Simulation summary

A surface Mo atom (bonded to 10 Mo, and to O and S of the adsorbate; 0.1 Å above the adsorbate-free surface's top heavy atom; one of 2 alike) beside reacted SO2 (split into 2 × O (on Mo) and S (on Mo)) on bare Mo(110) (coverage 0.89 per nm²) was studied in r2SCAN on r2SCAN+rVV10 geometries (remark: other products may be lower), where its ground-state Bader charge of Mo equals 0.55 e, its Bader charge on core-ionised Mo, counting the hole's positive charge equals 0.09 e and its range of initial-state Mo 3d5/2 core-level shifts among like atoms (max − min) equals 0.14 eV. Within DFT (r2SCAN), cleavage through a sheet of Mo on Cu sites in the (100) plane of Cu in Fm-3m (3.92 Mo per nm² or 1 per 4 primitive cells of the plane, neutral cell, cut between atomic planes 1.79 Å apart, with Mo in the crystal before cleaving) is found to have a Mo Bader charge of 0.52 e and a shortest molybdenum-copper distance of 2.527 Å. A Mo atom (in Cl2MoO; bonded to O and 2 Cl, and to 2 Si and 2 Ti of the surface) of reacted MoOCl4 (split into Cl2Mo (on Si and Ti), O (on Si and Ti) and 2 × Cl (on Ti)) on clean C54 TiSi2(001) surface (coverage 0.64 per nm²) was studied in r2SCAN on r2SCAN+rVV10 geometries (remark: the thin slab distorts; the surface is metastable, as it has a lower form; other products may be lower), where its ground-state Bader charge of Mo equals 0.60 e, its Bader charge on core-ionised Mo, counting the hole's positive charge equals 0.23 e and its adsorbate Bader electron gain in the core-hole state (overstates charge transfer) equals 1.27.